DFT results

The (001) surface of TiTaO4 [P21/c] (10.1 Å film) was studied in r²SCAN+rVV10, where its electron affinity equals 3.99 eV.
Within HSE06 hybrid DFT, Cd at the In position (CdIn) (site 4 of 5) in In5GaP2Sb4 [Pmm2, #25] (1 out of 10) (remark: doubtful) is found to have a net spin moment of the cell of 0.252 μB and a largest spin moment on one atom of 0.108 μB.
Within r2SCAN meta-GGA, Pt at the Hf position (PtHf) in rock-salt hafnium nitride (1 out of 16) is found to have a lattice constant a of 4.555 Å, a mean distance from the doped site to its 6 nearest neighbours of 2.432 Å and a change in volume per atom of 1.951 %.
A neutral Al monovacancy (VAl) (site 2 of 3) in Al5P2Sb3 [I-4m2, #119] (calculated in a cell of 50 atoms) was studied in r2SCAN meta-GGA, where its net spin moment of the cell equals 1 μB and its largest spin moment on one atom equals 0.089 μB.
Within r2SCAN meta-GGA, neutral interstitial B (B_{i}) in CaTl3 [Pm-3m, #221] (calculated in a cell of 32 atoms) is found to have a largest shift of a host atom of 0.233 Å.
A sheet of Ti2SiAsTe2 [P-4m2] (2 layers) was studied in r²SCAN+D3(BJ) (remark: doubtful), where its work function equals 4.78 eV.
W13Cr3 [Amm2] was studied in DFT (PBEsol), where its density of states within about 0.4 eV of the Fermi level equals 0.604 states/eV per atom.
Within HSE06 hybrid DFT, As at the S position (AsS) (site 4 of 4) in Y2MnS4 [Cmc21, #36] (1 out of 16) (remark: not the ground state) is found to have a calculated widest gap near the Fermi level of 0.804 eV, a calculated gap between filled and empty levels of 0.804 eV, a net spin moment of the cell of 19 μB and a largest spin moment on one atom of 4.563 μB.
Pb2CdS2Se [P1] was studied in r²SCAN+rVV10, where its mean electron mass equals 0.23 m_e.
AlSiO3 [P-31m, #162] was studied in r2SCAN meta-GGA, where its hole mass (harmonic mean over directions) equals 0.852 m_e.
Within HSE06 hybrid DFT, the BaIrGeO6(11-20) surface [P312, #149] (5.1 Å thin film) (remark: not the ground state) is found to have a net moment of 0.11 μB/atom.
Within DFT (PBEsol), the Co5NiCu(11-20) surface [R3m, #160] (6.1 Å thin film) is found to have a calculated band gap of 0.00 eV.
A neutral O monovacancy (VO) (next to 1 Hf and 2 Ti) in HfWTi2O8 [C222, #21] (calculated in a cell of 36 atoms) was studied in r2SCAN meta-GGA, where its mean outward shift of the defect site's first shell of neighbours equals 0.026 Å and its largest shift of a host atom equals 0.116 Å.
Within r²SCAN+D3(BJ), In at the Mg position (In_{Mg}) in magnesium metavanadate [C2/c, #15] (1 out of 4) is found to have a net spin moment of the cell of 1 μB and a largest spin moment on one atom of 0.193 μB.
Within r2SCAN meta-GGA, the Ta2RuCoSi2(11-20) surface [R-3m, #166] (3.9 Å thin film) is found to have a density of states within about 0.2 eV of the Fermi level of 0.968 states/eV per atom.
Within r²SCAN+rVV10, neutral As on the Ga site (AsGa) (next to 2 N) in Ga3B5N4As4 [Cm, #8] (32-site supercell, all Δμ = 0 relative to the elemental phases) (remark: doubtful) is found to have a defect formation energy of 1.82 eV.